We ran r2SCAN with spin–orbit coupling on Co₃Ni₂Ir₄ (C2/m) and found that its μ₀H_a is 17 T.
When FeCo₂Ni₃ (P2₁/m) is calculated with r2SCAN with spin–orbit coupling, the μ₀H_a is 1.7 T.
We ran r2SCAN with spin–orbit coupling on Ni3Ir (I4/mmm) and found that its μ₀H_a is 49 T.
When YFe₃Ge₂ (C2/m) is calculated with r2SCAN with spin–orbit coupling, the μ₀H_a is 0.76 T.
When FeCo₄Ge (C2/m) is calculated with r2SCAN with spin–orbit coupling, the μ₀H_a is 0.13 T, the dimensionless magnetic hardness (κ) is 0.20 and the theoretical limit of the magnetic energy product (BH)_max is 152 kJ/m³.